Calculated properties

| crystal | space group | case | theory | remark | result |
|---|---|---|---|---|---|
| intermetallic Y₂InSn₂ | P4/mbm | v_Sn×, 30-site supercell | DFT-r2SCAN | - | density of electronic states g(E) within roughly 0.4 eV on either side of the Fermi level 0.468 states/eV per atom |
| calcium scandium antimonide CaScSb | I4/mmm | (100) facet, slab thickness = 8.9 Å | DFT-PBEsol | - | work function 3.3 eV |
| MnSe₄SiTl₂ | I4̄2m | (100) facet, slab thickness = 7.9 Å | DFT-r2SCAN | not the ground state | magnetization M 0.6 μB per atom |
| Sc5SiSe4 | I4/m | - | DFT-r2SCAN | - | atomic volume 21 Å^3/atom |
| A15 GeMo₃ | Pm3̄n | Sn_Mo, 1-in-24 replacement | HISS | - | density of electronic states g(E) within roughly 0.4 eV on either side of the Fermi level 0.405 states/eV per atom |
| AgInBi | F-43m | neutral Bi vacancy, 24-atom cell, from the pure elements | r2SCAN+D3(BJ)-ATM+SOC | - | ΔEf 0.8 eV |
| NaCuZrTe3 | Pnma | (100) surface, 7.4 Å film | DFT-PBEsol | - | surface formation energy 0.2 J m-2 |
| barium aluminum tin hydride BaAlSnH | P3m1 | (112̄0) facet, slab thickness = 9.1 Å | r2SCAN+rVV10 | - | electron affinity (EA) 3.3 eV |
| Ca2NiAgC | P4/mmm | - | DFT-HSE06 | - | density of electronic states g(E) within roughly 0.4 eV on either side of the Fermi level 0.298 states/eV per atom |
| Sc3Zr | P4/mmm | (110) surface, 6.8 Å film | DFT-r2SCAN | - | surface formation energy 1.3 J m-2 |
| Al₂Cs₂P₂S | C2/m | (010) facet, slab thickness = 4.0 Å | DFT-HSE06 | - | calculated band gap 2.3 eV |
| barium palladium zinc antimonide BaPdZnSb₂ | P4/nmm | - | PET-MAD-S 1.6 (machine-learned potential) | - | Hill-averaged shear modulus GH 24.98 GPa; E_VRH 65.70 GPa; C11 88.89 GPa; C12 43.22 GPa; C13 46.36 GPa; C33 83.40 GPa |